Computed values

compound & case & method & remark & result \\
\hline
the reaction AlH3(N(CH3)3)* → AlH3* + N(CH3)3* on Al/Rh-terminated RhAl(110) precovered with 15.8 Rh per nm² & 1.01 nm² cell & harmonic transition-state theory on r2SCAN+rVV10//rev-vdW-DF2 & the same calculation in rev-vdW-DF2 missed its lab check on clean surfaces' barriers; only an estimate, as no saddle converged; may be too fast, as any rise to the separated fragments isn't counted & log10 of the reaction probability per collision from the gas (300 °C) 0.0 \\
the reaction SiH4* → SiH3* + H* on Si-terminated tetragonal MoSi2(112) precovered with 8.1 Cl per nm² & 1.24 nm² cell & harmonic transition-state theory on RPBE//rev-vdW-DF2 & the layer has a lower arrangement that the search missed; the surface itself rearranges; the layer rearranges into a higher form than its reference, and a lower one may exist; may include a further rebuilding of the surface; a lower path, on which other bonds change too, may exist & log10 of the reaction probability per collision from the gas (300 °C, if the layer doesn't block it) -22.3 \\
cleavage of SiH$_{3}$CH$_{3}$* into SiH$_{2}$CH$_{3}$* + H* on a NbSi$_{2}$(10$\bar{1}$2) slab terminated by Si and pre-covered by 7.8 CH$_{3}$O per nm² & 1.53 nm² cell & harmonic transition-state theory on RPBE//rev-vdW-DF2 & the surface itself rearranges; the layer rearranges into a higher form than its reference, and a lower one may exist; the barrier may be far too high, as the top wasn't joined to the reactant; no saddle, as the path falls straight to the products & log10 of the reaction probability per collision from the gas (300 °C, if the layer doesn't block it) -24.6 \\
the reaction Cu(P(CH3)3)(acac)* → Cu(CH3C(O)CHC(CH2)O)(P(CH3)3)* + H* on Al-terminated θ-CuAl2(001) precovered with 2.7 CH3CH(CH2)CH3 per nm² & 1.83 nm² cell, acac: acetylacetonate & harmonic transition-state theory on RPBE//rev-vdW-DF2 & the surface itself rearranges; the layer rearranges into a higher form than its reference, and a lower one may exist; the search may have missed a lower arrangement of the layer; may be too fast, as any rise to the separated fragments isn't counted & log10 of the reaction probability per collision from the gas (300 °C, if the layer doesn't block it) -22.0 \\
CpRu(CO)2Et* → CpRu(CO)2(C2H4)* + H* on Ru(0001) with 3.1 C$_{2}$H$_{5}$ per nm² preadsorbed & 1.59 nm² cell & harmonic transition-state theory on r2SCAN+rVV10//rev-vdW-DF2 & the same calculation in rev-vdW-DF2 missed its lab check on clean surfaces' barriers; the barrier may be too high, as the path starts above the reactants' lowest state; any barrier to entering the layer is left out; may be too fast, as any rise to the separated fragments isn't counted & log10 of the reaction probability per collision from the gas (300 °C, if the layer doesn't block it) 0.0 \\
reaction Si2Cl6* → 2 SiCl3* on Ni-terminated δ-Ni2Si(100) (axes b < a < c) precovered with 1.9 CH2CHCH2 per nm² & 1.05 nm² cell & harmonic transition-state theory on RPBE//rev-vdW-DF2 & the barrier may be too high, as the path starts above the reactants' lowest state; the layer rearranges into a higher form than its reference, and a lower one may exist; may be too fast, as any rise to the separated fragments isn't counted & log10 of the reaction probability per collision from the gas (300 °C, if the layer doesn't block it) -29.2 \\
the reaction Mo((CH3)3CN)2(N(CH3)2)2* → Mo(CH3C(CH2)(CH3)N)((CH3)3CN)(N(CH3)2)2* + H* on Mo(110) precovered with 14.3 Al per nm² & 1.75 nm² cell & harmonic transition-state theory on RPBE//rev-vdW-DF2 & may be too fast, as any rise to the separated fragments isn't counted & log10 of the reaction probability per collision from the gas (300 °C) -32.0 \\
the reaction CoCp(CO)2* → CoCp(CO)* + CO* on Si-terminated CoSi2(111) precovered with 5.4 CH3 per nm² & 1.49 nm² cell & harmonic transition-state theory on RPBE//rev-vdW-DF2 & the surface itself rearranges; may be too fast, as any rise to the separated fragments isn't counted & log10 of the reaction probability per collision from the gas (300 °C, if the layer doesn't block it) -15.8 \\
step NH$_{3}$* → NH$_{2}$* + H* on hfac-precovered Ir(111) (1.9 hfac/nm²) & 1.61 nm² cell, hfac: hexafluoroacetylacetonate & harmonic transition-state theory on RPBE//rev-vdW-DF2 & any barrier to entering the layer is left out & log10 of the reaction probability per collision from the gas (300 °C, if the layer doesn't block it) -10.0 \\
reaction Si3H8* → SiH3SiH2* + SiH3* on Si-terminated IrSi(011) (axes b < a < c) precovered with 5.1 F per nm² & 1.57 nm² cell & harmonic transition-state theory on rev-vdW-DF2 & this method missed its lab check on clean surfaces' barriers; the surface itself rearranges; any barrier to entering the layer is left out; only an estimate, as no saddle converged; further bonds break past the saddle & log10 of the reaction probability per collision from the gas (300 °C, if the layer doesn't block it) -0.6 \\
reaction SiCl4* → SiCl3* + Cl* on Si-terminated PtSi(011) (axes b < a < c) precovered with 5.1 Cl per nm² & 1.58 nm² cell & harmonic transition-state theory on RPBE//rev-vdW-DF2 & the barrier may be too high, as the path starts above the reactants' lowest state; the layer rearranges into a higher form than its reference, and a lower one may exist & log10 of the reaction probability per collision from the gas (300 °C, if the layer doesn't block it) -32.7 \\
the reaction MoI4* → MoI3* + I* on Si-terminated Mo3Si(110) precovered with 7.4 Cl per nm² & 1.35 nm² cell & harmonic transition-state theory on optB88-vdW//rev-vdW-DF2 & the same calculation in rev-vdW-DF2 missed its lab check on clean surfaces' barriers; the layer rearranges into a higher form than its reference, and a lower one may exist; any barrier to entering the layer is left out; may be too fast, as any rise to the separated fragments isn't counted & log10 of the reaction probability per collision from the gas (300 °C, if the layer doesn't block it) 0.0 \\